Simulation summary

Compound	Functional	Remark	Thermodynamic threshold (T = 0 K) [eV]
the gas-phase dissociative electron attachment e⁻ + BMeBr2 → BMeBr⁻ + Br	B2GP-PLYP-D3(BJ)//ωB97X-D3(BJ)	not checked against measurements	3.65
gas-phase ion-pair formation e⁻ + Mo(MeCp)(CO)2(NO) → Mo(MeCp)(CO)(NO)⁻ + CO⁺ + e⁻	r2SCAN-D4//ωB97X-D3(BJ)	not checked against measurements	14.76
gas-phase dissociative ionization e⁻ + HfCl3(StBu) → HfCl2(StBu) + Cl⁺ + 2 e⁻	B2GP-PLYP-D3(BJ)//ωB97X-D3(BJ)	not checked against measurements	18.24
F⁻ production by DEA to gas-phase YF₂ with YF as the neutral fragment	CCSD(T)//ωB97X-D3(BJ)	not checked against measurements	2.84
Cl⁻ formation from gaseous MnCl₂ by electron-induced ion-pair dissociation, leaving MnCl⁺	CCSD(T)//ωB97X-D3(BJ)	not checked against measurements	8.87
the gas-phase dissociative electron attachment e⁻ + WCpH → WCp⁻ + H	B2GP-PLYP-D3(BJ)//ωB97X-D3(BJ)	not checked against measurements; a ground state's spin is unsure; spin-contaminated	2.81
gas-phase ion-pair formation e⁻ + GaMe(OiPr) → Ga(OiPr)⁺ + CH3⁻ + e⁻	B2GP-PLYP-D3(BJ)//ωB97X-D3(BJ)	not checked against measurements	9.76
gas-phase ion-pair formation e⁻ + ZnCl(OPh) → ZnCl⁻ + OPh⁺ + e⁻	PBE0-D3(BJ)//ωB97X-D3(BJ)	not checked against measurements	9.39
the gas-phase dissociative electron attachment e⁻ + Al(vinyl) → Al⁻ + C2H3	CCSD(T)//ωB97X-D3(BJ)	not checked against measurements	2.99
gas-phase dissociative electron attachment e⁻ + LuMe2 → LuMe + CH3⁻	PBE0-D3(BJ)//ωB97X-D3(BJ)	not checked against measurements	2.27
gas-phase dissociative ionization e⁻ + GeMeI → GeMe⁺ + I + 2 e⁻	r2SCAN-D4//ωB97X-D3(BJ)	not checked against measurements	10.06
the gas-phase ion-pair formation e⁻ + SnCl3(StBu) → SnCl3⁻ + StBu⁺ (rearranged) + e⁻	ωB97M-V//ωB97X-D3(BJ)	not checked against measurements	5.07
gas-phase ion-pair formation e⁻ + TeHPh → TePh⁺ + H⁻ + e⁻	r2SCAN-D4//ωB97X-D3(BJ)	not checked against measurements	9.69
gas-phase Fe(CO)₂(OH₂)⁺ production via e⁻ + Fe(CO)₃(OH₂) → Fe(CO)₂(OH₂)⁺ + CO + 2e⁻	PBE0-D3(BJ)//ωB97X-D3(BJ)	not checked against measurements	7.50
gas-phase dissociative ionization e⁻ + MoCl4(OtBu) → MoCl3(OtBu) + Cl⁺ + 2 e⁻	r2SCAN-D4//ωB97X-D3(BJ)	not checked against measurements	15.63
the gas-phase dissociative electron attachment e⁻ + SbMe2(SMe) → SbMe(SMe)⁻ + CH3	CCSD(T)//ωB97X-D3(BJ)	not checked against measurements	1.05